rev-vdW-DF2 run on MoReSe₄ (space group Cm), -2.4% uniaxial strain along [100] finished: volume = 20.0 Å³ per atom